Simulation summary

Calculations on interstitial P in zincblende Ge₀.₅Si₀.₅ in F-43m (ordered structure, +1 charge state, defect concentration 1×10²⁰ cm⁻³, 300 K, RTA, electron-phonon scattering neglected) with HSE06 (partly with r2SCAN force constants) + T-matrix and Boltzmann transport (remark: the same calculation in r2SCAN missed its lab check on dopants that give free carriers; from a small supercell, whose images affect the defect strongly; the real, disordered material conducts heat much less well; rough, as an atom is too loosely held to be harmonic) yield a phonon frequency (below which 50% of the heat is carried) of 1.7 THz and a phonon mean free path (below which 50% of the heat is carried) of 850 nm.

Calculations on dissociative electron attachment to gas-phase IrClBr yielding Cl⁻ and IrBr with ωB97M-V//ωB97X-D3(BJ) (remark: not checked against measurements) yield a thermochemical threshold energy at 0 K of 0.29 eV.